Calculated properties

formula  symmetry  system  method  remark  result
Fe2O(NO3)4  C2  (20-1) surface  r²SCAN+U+rVV10  -  surface energy 0.11 J/m2
VTiO₄  No. 28  -  HSE06  the magnetic order is undecided  largest atomic moment 0.76 μB; magnetisation 0.17 T; lead of parallel spins over the best other order 0.0 meV per magnetic atom
VCrN₂  No. 194  -  r2SCAN  -  bulk modulus 296 GPa
CaBa₄O₅  No. 166  -  r²SCAN+rVV10  -  density 5.92 g/cm³; cohesive energy 5.41 eV/atom
PtRhAs  No. 225  -  r²SCAN+rVV10  -  formation energy -0.32 eV/atom
InSbSe  Pm  -  r²SCAN+rVV10  -  density 5.23 g/cm³; energy above competing phases 29 meV/atom; cohesive energy 3.12 eV/atom
GaYSe₂  No. 166  -  r²SCAN+D4  -  density 4.84 g/cm³; energy above competing phases 132 meV/atom
Bi₄Sn₂Ti₁₂KSb₈  No. 191  -  r²SCAN+rVV10  -  volume 24.1 Å³/atom
NiCa₆Ge₅  No. 11  (001) surface, no spin  PBEsol  -  surface energy 0.53 J/m2
Rh₂FeTc₅  No. 38  neutral V(Fe)  r2SCAN  -  change of the net moment by a vacancy 0.81 μB
Ga₃IrRu  No. 107  -  r2SCAN  -  formation energy -0.38 eV/atom
Mg8(TeO4)(SO4)7  Cm  -  r²SCAN0  -  volume 11.1 Å³/atom
L21 ZrFe₂Si  -  (100) surface, no spin  r2SCAN  may be polar  surface energy 2.74 J/m2
InScF₄  No. 63  -  r2SCAN  -  formation energy -3.44 eV/atom
W₄V₂O₁₇  No. 1  -  r2SCAN  -  volume 14.3 Å³/atom
Nb10ZnAl4  P2/m  (001) surface  r2SCAN  -  surface energy 2.36 J/m2